film of trigonal GeO2(10-10) on cubic ZnCr2O4(111) by r2SCAN+rVV10 with HSE06 band edges => Ev(film) - Ev(substrate) -3.28 eV, Ec(film) - Ec(substrate) -2.10 eV
Al3Mo on amorphous Al2O3 by r2SCAN with HSE06 band edges (remark: a learned potential made the glass; doubtful) => p-type Schottky barrier height 4.431 eV
tetragonal BaNb4O6(100) on orthorhombic BiInO3(110) by r2SCAN+rVV10 with HSE06 band edges (remark: this method failed a lab check: a barrier's change between two metals on one substrate) => p-type Schottky barrier height 2.37 eV
tetragonal Mn2Au(103)/tetragonal ZnSnSb2(100) stack by r2SCAN+rVV10 => shortest interfacial contact distance 2.55 Å, interface dipole 0.07 eV